First-principles data

Task: estimate the DFT-r2SCAN result for SrSn4Se2S3 (Imm2, orthorhombic) (remark: doubtful: the cell and its end members may not have kept one structure).
Answer: alloy formation enthalpy from the Immm parent compounds SrSn4Se5 and SrSn4S5 5.459 meV/atom